First-principles data

With HSE06, we obtain for the (11-20) surface plane of HfN₄TiZr₂ [P3m1] (4.6 Å film) (remark: doubtful: it includes the strain energy of another functional's geometry) a surface energy of 2.54 J/m2. Calculations on the (100) surface of YRh2Zn2 [P4/mbm] (14.4 Å film) with PBEsol yield a calculated band gap of 0.00 eV. With HSE06+D3, we obtain for a free-standing 2D crystal of AgAuCl₄ [C2/c] (2 layers) a calculated band gap of 2.28 eV. Calculations on Cd₂Mg₃S₆Zn [Pm] with vdW-DF3-opt1 (remark: doubtful: it includes the strain energy of another functional's geometry) yield a formation energy of -1.16 eV/atom. Calculations on the Li_Se defect (site 1 of 2) in ε-GaSe (1 in 16) with SevenNet-l3i5+D3(BJ) (machine-learned potential) yield a substitution energy of 1.12 eV. With r2SCAN+SOC, we obtain for the (110) surface plane of BiCuF₂S [Cmcm] (11.0 Å film) an electron affinity of 3.65 eV. With r²SCAN, we obtain for Cl₁₀Cs₃RbTl₂ [Pmm2] a mean electron effective mass of 0.68 m_e. With HSE06, we obtain for the (001) surface plane of LaO₄Ta [I4₁/a] (5.7 Å film) an electron affinity of 1.69 eV. Calculations on the (100) surface of Ba4PBiO [I4mm] (5.1 Å film) with HSE06 yield a calculated band gap of 0.91 eV. With r²SCAN, we obtain for the Be_Pt defect in delafossite CoO₂Pt (1 in 7) a lattice constant a of 2.812 Å, a lattice constant c of 17.61 Å, a mean distance from the doped site to its 2 nearest neighbours of 1.802 Å and a change in volume per atom of -1.703 %. Calculations on AlInLa [P31m] with LDA yield a density of states within about 0.4 eV of the Fermi level of 0.614 states/eV per atom. With r²SCAN, we obtain for the (110) surface plane of AuCuSn [F-43m] (6.4 Å film) (remark: doubtful) a density of states within about 0.2 eV of the Fermi level of 0.364 states/eV per atom. Calculations on Ge₄Pd₇PtSi₄ [Fmm2] (middle pair) with r2SCAN+D3(BJ) (remark: doubtful: it includes the strain energy of another functional's geometry) yield an interaction energy of the pair (negative for attraction) of 0.011 eV. With HISS, we obtain for AuCsF₆ [R-3] a calculated smallest direct gap of 5.577 eV. Calculations on the Bi_Ge defect in GeMn₃Nb₂ [P6₃/mmc] (25% Bi) with LDA yield a density of states within about 0.4 eV of the Fermi level of 1.183 states/eV per atom, a spin polarisation near the Fermi level of 37.96 %, a net spin moment of the cell of 10.5 μB and a largest spin moment on one atom of 1.012 μB. Calculations on Ca2Sr6NiPd [Amm2] with PBEsol yield a density of states within about 0.4 eV of the Fermi level of 0.717 states/eV per atom, a shear modulus (Hill average) of 12.16 GPa, a Young's modulus (Hill average) of 29.76 GPa, a highest zone-centre vibration of the computed cell of 167.5 cm⁻¹, an energy of mixing from CaSr3Pd and CaSr3Ni in the I4mm structure of 0.374 meV/atom and a Poisson's ratio (Hill average) of 0.224. Calculations on the Al_In defect (next to 2 Sb and 2 Te) in AgIn₃Sb₂Te₂ [P-4m2] (1 in 12) with r2SCAN+SOC yield a substitution energy of -0.05 eV. With SevenNet-0 (machine-learned potential), we obtain for Zn2Ga3Al3 [Immm] a formation energy of 0.04 eV/atom. With PET-OMat-S (machine-learned potential), we obtain for CdHg₄STe₄ [Imm2] a bulk modulus of 36 GPa. With PBEsol, we obtain for the V_Cd⁰ defect (next to 4 Te) in Cd₃Hg₂SeTe₄ [R3m] (40-atom cell, from the pure elements) a formation energy of 2.10 eV. With r2SCAN+D3(BJ), we obtain for the Se_Te⁰ defect (3-fold site) in SeTe₂ [R3m] (48-atom cell) a calculated widest gap near the Fermi level of 0.552 eV and a calculated gap between filled and empty levels of 0.552 eV. With HSE06, we obtain for the Re_Nb defect in D022 NbPd₃ (1 in 9) a density of states within about 0.4 eV of the Fermi level of 0.384 states/eV per atom. Calculations on Mn substituting for Pd (12-fold site) in Pd5AgSe [P4/mmm] (1 in 20) with SevenNet-l3i5 (machine-learned potential) yield a substitution energy of 0.02 eV. Calculations on the Bi_Sb defect (5-fold site) in MgPd₄Sb₃Sr₂ [P-4m2] (6.67% Bi) with HSE06 yield a density of states within about 0.4 eV of the Fermi level of 0.332 states/eV per atom.